La3P2S (Immm)
functional: LDA (VWN)
density of states within about 0.2 eV of the Fermi level: 0.310 states/eV per atom

NbPd3Zn2 (P4/mmm)
functional: r²SCAN+D3(BJ)
volume: 14.4 Å³ per atom

BaSrCaB2O6 (Cm)
functional: LDA
mean electron mass: 0.58 electron masses

CoAg2Cu (P4/mmm)
functional: HSE06
density of states within about 0.2 eV of the Fermi level: 0.281 states/eV per atom
spin polarisation near the Fermi level: -16.26 %
largest spin moment on one atom: 2.416 μB